Calculated properties

Compound	System	Functional	Remark	Total electron impact ionisation cross-section at 70 eV [Å²]	Total electron impact ionisation cross-section at 100 eV [Å²]	Total electron impact ionisation cross-section at 200 eV [Å²]	Total electron impact ionisation cross-section at 500 eV [Å²]	Total electron impact ionisation cross-section at 1000 eV [Å²]
gaseous AlMe2Ph	name: dimethyl(phenyl)aluminium	binary-encounter-Bethe (BEB) theory on G0W0 levels//ωB97X-D3(BJ)	not checked against measurements	24.2	23.1	17.9	10.3	6.18
gaseous HCO	name: formyl radical	binary-encounter-Bethe (BEB) theory on G0W0 levels//ωB97X-D3(BJ)	not checked against measurements	3.51	3.57	3.02	1.87	1.16